Simulation summary

Task: estimate the DFT (r2SCAN) result for an O atom (bonded to 2 In and 1 Ga; 1.43 Å from the defect) at interstitial H (charge +1; as a hydroxyl; nearest metals Ga at 2.3 Å, In at 2.7 Å, In at 2.8 Å, Ga at 2.8 Å and In at 3.0 Å) in InGaZnO4 with an amorphous structure (remark: such values missed their lab check; a learned potential made the glass).
Answer: ¹⁷O quadrupolar coupling constant C_Q 3.31 MHz and EFG asymmetry parameter η 0.25